crystal; symmetry; system; functional; remark; result; measured
GaMgLiO₃; Imm2; -; DFT-PBEsol; -; "shear modulus (Hill average) 105.8 GPa; Young's modulus (Hill average) 256.4 GPa; Poisson's ratio (Hill average) 0.212; longitudinal speed of sound in a polycrystal 7.893 km/s; transverse speed of sound in a polycrystal 4.774 km/s"; -
BiSrPO₆; P312; -; TASK; -; electron effective mass 0.65 m_e; -
WMgCl₆; R3̄; -; MACE-MPA-0 (machine-learned potential); -; lowest optical phonon at the zone centre (negative if imaginary) 89.47 cm⁻¹; -
AlSb; P4₂/mnm; -; DFT-r2SCAN; -; "density 3.987 g/cm³; mean distance to the nearest neighbour 2.660 Å; lattice constant a 7.521 Å; lattice constant c 4.381 Å; mean distance from the Al site to its 4 nearest neighbours 2.678 Å"; AlSb (cubic, F-43m): density 4.26 g/cm³ (298 K)
PdPt₃Si₂; C222; -; DFT-HSE06; -; lowest optical phonon at the zone centre (negative if imaginary) 87.06 cm⁻¹; -
Cs6B2AsP3; P1; -; DFT-HSE06; -; calculated smallest direct gap 2.463 eV; -
VTi₅CN₅; P3m1; -; DFT-PBEsol; -; lowest optical phonon at the zone centre (negative if imaginary) 130.6 cm⁻¹; -
Sr₂SiF₈; C2/m; +3% uniaxial strain along [001]; r2SCAN+D4; -; "energy relative to the unstrained cell 4.328 meV/atom; uniaxial stress, positive in tension 3.225 GPa"; -
ordered Mg₀.₅Cd₀.₅S₀.₇₅Se₀.₂₅; P3m1; -; PET-OMat-S (machine-learned potential); -; "lowest optical phonon at the zone centre (negative if imaginary) 33.62 cm⁻¹; mean lattice thermal conductivity at 300 K 8.105 W/(m K); lattice thermal conductivity across the c axis at 300 K 9.526 W/(m K); lattice thermal conductivity along the c axis at 300 K 5.262 W/(m K); mean lattice thermal conductivity at 300 K with a single isotope of each element 8.398 W/(m K)"; -
MgCd2S2Se; Imm2; -; DFT-HSE06; -; volume 25.7 Å³/atom; -
RbMg₄P₂Bi; P4/mmm; -; MVS; -; calculated band gap 1.44 eV; -
BaLaNb2O6; P4/mmm; -; DFT-r2SCAN; -; volume 13.6 Å³/atom; -
GaZn₂AgO₄; I4̄2m; -; SevenNet-0 (machine-learned potential); -; "shear modulus (Hill average) 28.28 GPa; Young's modulus (Hill average) 78.55 GPa; elastic constant C11 149.8 GPa; elastic constant C12 114.8 GPa; elastic constant C13 105.4 GPa; elastic constant C33 123.5 GPa"; -
In2GaAlSb4; P3m1; -; DFT-HSE06; -; bulk modulus 49 GPa; -
InCsBr₂; R3̄m; -; DFT-HSE06; -; volume 43.4 Å³/atom; -
Al₇Ag; C2/m; on the lattice of CuAl7; DFT-HSE06; -; calculated band gap 0.00 eV; -
K2NiF4-type ZrBa₂O₄; -; at 3 GPa; DFT-r2SCAN; without LO-TO splitting; highest zone-center phonon 547 cm-1; -
ZnLa₂Ca; P4/mmm; +1.6% biaxial strain in the (100) plane; DFT-HSE06; -; calculated band gap 0.00 eV; -
AuZrGe; P6̄m2; -; DFT-HSE06; -; elastic Debye temperature 267.5 K; -
HgSiTe; P3m1; -; DFT-HSE06; -; density of states within about 0.4 eV of the Fermi level 0.295 states/eV per atom; -
RbIn2BiI6; R3; -; DFT-HSE06; -; calculated band gap 2.49 eV; -
AgCd₃Ba₂; R3̄m; -; DFT-r2SCAN; -; resistivity times mean free path, ρλ (along c) 17.84 10⁻¹⁶ Ω m²; -
ZnSiN2; I-42d; +1% biaxial strain in the (001) plane; DFT-HSE06; -; calculated band gap 4.53 eV; -
Al₃Sc₄N₇; R3̄m; -; DFT-HSE06; -; "calculated smallest direct gap 2.308 eV; hole mass (harmonic mean over directions) 0.445 m_e"; -
AlB5N6; R3; -; PET-OMAD-S (machine-learned potential); -; bulk modulus 322 GPa; -
Ca2HfZrSbP3; Pm; at 4 GPa; DFT-r2SCAN; -; lowest optical phonon at the zone centre (negative if imaginary) 87.79 cm⁻¹; -
Hf₂CO; P4/mmm; -; DFT-PBEsol; -; elastic Debye temperature 465.4 K; -
ordered ScAgAl₀.₂₅Ga₀.₇₅; Imm2; -; MACE-MPA-0 (machine-learned potential); -; highest zone-centre vibration of the computed cell 294.7 cm⁻¹; -
Cr₂CP₂; R3̄m; -; HSE06+D3(BJ); -; calculated band gap 0.00 eV; -
SnMo2CGe2; I-4m2; -; DFT-HSE06; -; calculated band gap 0.00 eV; -
In₂Au₂Sb; P3̄m1; -; DFT-PBEsol; doubtful; density of states within about 0.2 eV of the Fermi level 0.387 states/eV per atom; -
IrTa₃; Pm3̄n; -; DFT-r2SCAN; without LO-TO splitting; highest zone-center phonon 278 cm-1; -